{"formula": "gaseous In2(C4H11OSi)2(CH2SiMe3)4 (C4H11OSi has SMILES C[Si](C)(C)C[O-], CH2SiMe3 has SMILES C[Si](C)(C)[CH2-])", "case": "from the solid, SG P-1, 2 formula units in the primitive cell, packing transferred from the Ga analogue (hypothetical)", "xc": "rev-vdW-DF2", "dipole moment [D]": 0.00, "lowest harmonic wavenumber [cm-1]": 1, "mean In-O bond length [Å]": 2.210, "mean In-C bond length [Å]": 2.176}
{"formula": "gaseous Ir((CH3)3CNH)Cl2", "xc": "ωB97X-D3(BJ)", "dipole moment [D]": 5.49}